Simulation summary

Pd (111) (Fm-3m) on CaO (100) (Fm-3m); r2SCAN+rVV10; closest atomic contact across the interface: 2.27 Å; interface dipole Δ: 2.48 eV
Pb/amorphous Al$_2$O$_3$ interface; r2SCAN meta-GGA (remark: a learned potential made the glass); Φ$_m$ of the separated electrode: 3.84 eV; work of adhesion W$_{ad}$ for rigid separation: 0.256 J/m2
SrCl$_2$ (111) (Fm-3m)/RuGa$_2$ (001) (Fddd) interface, lattice match 2; r2SCAN+rVV10 with HSE06 band edges; valence band step from RuGa$_2$ to SrCl$_2$: -4.56 eV; conduction band step from RuGa$_2$ to SrCl$_2$: 1.49 eV
FePt (001) (P4/mmm) contact on CaZrO$_3$ (100) (Pnma); r2SCAN+rVV10 with HSE06 band edges (remark: this method failed a lab check: a barrier's change between two metals on one substrate); φ$_{Bn}$: 1.39 eV; φ$_{Bp}$: 4.25 eV
TiAlN$_2$ (001) (P4/mmm) [rock salt (100)] on LiF (100) (Fm-3m); r2SCAN+rVV10; closest atomic contact across the interface: 2.07 Å; interface dipole Δ: 1.49 eV
Hf$_2$S (10-12) (P6$_3$/mmc) on SrTe (100) (Fm-3m); r2SCAN+rVV10; closest atomic contact across the interface: 3.02 Å; interface dipole Δ: 1.48 eV
CaF$_2$ (110) (Fm-3m)/MgSc$_2$S$_4$ (110) (Fd-3m) interface; r2SCAN+rVV10 with HSE06 band edges; valence band step from MgSc$_2$S$_4$ to CaF$_2$: -4.12 eV; conduction band step from MgSc$_2$S$_4$ to CaF$_2$: 2.77 eV
TlI (010) (Cmcm) on BaI$_2$ (001) (Pnma); r2SCAN+rVV10; ideal work of separation: 0.306 J/m2; closest atomic contact across the interface: 3.36 Å; interface dipole Δ: -0.278 eV
bilayer with HfSSe on top of Mo$_{0.5}$W$_{0.5}$Te$_2$; r2SCAN+rVV10 with HSE06 band edges (remark: unreliable, as it has next to no gap; this method failed a lab check: barrier for holes); valence band step from HfSSe to Mo$_{0.5}$W$_{0.5}$Te$_2$: 1.18 eV
4H-SiC covered by amorphous Al$_{0.7}$Sc$_{0.3}$O$_{1.5}$; r2SCAN with hybrid band edges (remark: a learned potential made the glass); VBO (hole barrier): 2.48 eV
WC (10-10) (P-6m2) on AcH$_2$ (110) (Fm-3m); r2SCAN+rVV10; ideal work of separation: 2.17 J/m2; closest atomic contact across the interface: 2.53 Å; contact potential difference V$_{CPD}$: 3.69 eV
Zr12O13 [C2]; r2SCAN meta-GGA; V/N: 12.6 Å³/atom